Computed values

In4Al2AsPSb4 (space group C2) / SevenNet-l3i5 (machine-learned potential) / lowest optical phonon at the zone centre (negative if imaginary) 36.05 cm⁻¹
C<sub>3</sub>IN (space group P2<sub>1</sub>/m, No. 11), on the lattice of C3BrN / PET-OMAD-S+D3(BJ) (machine-learned potential) / lowest optical phonon at the zone centre (negative if imaginary) 52.61 cm⁻¹
TaTiMo<sub>3</sub> (space group I4mm, No. 107) / EAM (force field) / lowest optical phonon at the zone centre (negative if imaginary) 111.0 cm⁻¹
Co<sub>3</sub>NiCu<sub>8</sub> (space group P-3m1, No. 164) / EAM (force field) / lowest optical phonon at the zone centre (negative if imaginary) 95.65 cm⁻¹
SnSiO<sub>4</sub> (space group C222<sub>1</sub>, No. 20) / r2SCAN meta-GGA / lowest optical phonon at the zone centre (negative if imaginary) 60.86 cm⁻¹
Ga<sub>2</sub>Al<sub>2</sub>As<sub>3</sub>P (space group R3m, No. 160) / r2SCAN meta-GGA / lowest optical phonon at the zone centre (negative if imaginary) 58.35 cm⁻¹ / mean lattice thermal conductivity at 300 K 36.77 W/(m K) / lattice thermal conductivity across the c axis at 300 K 42.41 W/(m K) / mean lattice thermal conductivity at 300 K with a single isotope of each element 37.44 W/(m K)
ScAgSSe (space group R3m, No. 160) / GGA-PBEsol / lowest optical phonon at the zone centre (negative if imaginary) 62.43 cm⁻¹
WHfTiO<sub>6</sub> (space group P312, No. 149) / GGA-PBEsol / lowest optical phonon at the zone centre (negative if imaginary) 84.64 cm⁻¹
ZnHfO<sub>3</sub> (space group R3c, No. 161) / MACE-MPA-0 (machine-learned potential) (remark: doubtful) / lowest optical phonon at the zone centre (negative if imaginary) 42.55 cm⁻¹
CuSnSeS<sub>2</sub> (space group C2/m, No. 12), on the lattice of PdSnSeS2 / rVV10 / lowest optical phonon at the zone centre (negative if imaginary) 28.66 cm⁻¹
AgAlGeO<sub>4</sub> (space group I-4, No. 82) / r2SCAN meta-GGA / lowest optical phonon at the zone centre (negative if imaginary) 71.82 cm⁻¹ / mean electronic relative permittivity 3.044 / long-wavelength refractive index (mean over directions) 1.745 / birefringence (extraordinary less ordinary index) -0.001
beta-GaTe, +3.6% shear strain between [11-20] and [1-100] / rVV10 / lowest optical phonon at the zone centre (negative if imaginary) 16.10 cm⁻¹
InS (space group Pnnm, No. 58), +1% biaxial strain in the (001) plane / GGA-PBEsol / lowest optical phonon at the zone centre (negative if imaginary) 41.57 cm⁻¹ / mean electronic relative permittivity 10.38 / long-wavelength refractive index (mean over directions) 3.222
Sn<sub>2</sub>PbSiO<sub>8</sub> (space group Imm2, No. 44) / r2SCAN meta-GGA / lowest optical phonon at the zone centre (negative if imaginary) 75.05 cm⁻¹ / mean lattice thermal conductivity at 300 K 10.34 W/(m K) / mean lattice thermal conductivity at 300 K with a single isotope of each element 10.46 W/(m K)
Rb<sub>3</sub>RhH<sub>6</sub> (space group Fm-3m, No. 225) / GGA-PBEsol / lowest optical phonon at the zone centre (negative if imaginary) 77.00 cm⁻¹ / mean electronic relative permittivity 3.558 / long-wavelength refractive index (mean over directions) 1.886 / birefringence (extraordinary less ordinary index) 0.000
alpha′-Ag<sub>3</sub>In / PBEsol+SOC / lowest optical phonon at the zone centre (negative if imaginary) 97.61 cm⁻¹